Simulation summary

Calculations on c-Si (Fd-3m) containing 1.5×10²¹ Al atoms per cm³ on lattice sites (3.12 at.%) (periodic array of neutral dopants, at the undoped r2SCAN lattice, no spin-orbit coupling) with TASK on r2SCAN geometries (remark: not checked against measurements) yield a Fermi level depth below the valence band maximum (undoped host, rigid-band approximation, same hole concentration) of 0.445 eV and a DOS(E$_{F}$) of the pristine host under equivalent rigid-band hole doping of 5.7e+21 per eV per cm³.